DFT results

We ran rev-vdW-DF2 on CH₃CHOH on CO-precovered Ir(111) (7.8 CO/nm²) (surface cell area 1.03 nm²) (remark: this method missed its lab check on clean surfaces; the layer rearranges into a higher form than its reference, and a lower one may exist) and found that its formation energy (against CH4(g), H2O(g) and H2(g)) is 1.66 eV and its change in adsorption energy from the clean surface (positive if weaker) is 0.53 eV.